DFT results

Q: What does HSE06 on r²SCAN geometries give for an H atom (of a hydroxyl; nearest O at 0.975 and 2.27 Å; its O has In at 2.21 Å (which has 5 O), In at 2.25 Å (6 O), In at 2.45 Å (6 O)) at interstitial H (charge +1; as a hydroxyl; nearest metals In at 2.6 Å, In at 2.6 Å, In at 2.6 Å, In at 2.7 Å and Zn at 2.8 Å) in amorphous InZnO_x (In/Zn = 2/1) (remark: such values missed their lab check, which had only other elements; a learned potential made the glass; includes a lasting rearrangement of the glass)?
A: The ²H C_Q is 0.271 MHz and the asymmetry parameter η of the electric field gradient tensor is 0.03.